Simulation summary

r2SCAN predicts that the cubic TiNiZn2(211) surface [Fm-3m] (no spin) has a work function of 4.3 eV. r2SCAN predicts that tetragonal LaPtGe [I41md] has a volume of 23 Å³/atom. r2SCAN predicts that the rhombohedral Al2Ti5N3(10-11) surface [R-3m] has a surface energy of 2.0 J/m2. HSE06 gives BaAl2Si2O8 [C2/c] a calculated least direct gap of 6.67 eV and a calculated band gap with spin-orbit coupling of 6.65 eV.